First-principles data

Formula & Symmetry & Functional & Cu-projected mean phonon frequency [cm⁻¹] & Ga-projected mean phonon frequency [cm⁻¹] & Sn-projected mean phonon frequency [cm⁻¹] & Se-projected mean phonon frequency [cm⁻¹] \\
\hline
CuGaSe$_4$Sn & I$\bar{4}$ & r2SCAN+rVV10 & 119 & 175 & 140 & 150 \\